{"compound": "monoclinic HfO₂", "space_group": "P2₁/c", "system": "Lu–W complex (Lu(Hf)–W(Hf)), charge -1, spin 1, about C1 symmetry, nucleus: Hf with 7 O at 2.04 to 2.24 Å, 3.4 Å from the atom with the most spin", "method": "HSE06", "remark": "hardly checked against measurements for such a metal; the isotropic part lacks core polarization", "hafnium-177 hyperfine interaction tensor eigenvalue closest to zero [MHz]": 4.92, "principal component of A(¹⁷⁷Hf) with the second-largest magnitude [MHz]": 5.22, "¹⁷⁷Hf A-tensor eigenvalue of largest magnitude [MHz]": 5.63}